Al12Ti20N13 [P3m1] | r2SCAN meta-GGA | formation enthalpy -1.33 eV atom⁻¹
HgPbAg2Cl6 [R3] | r2SCAN+rVV10 | formation enthalpy -0.92 eV atom⁻¹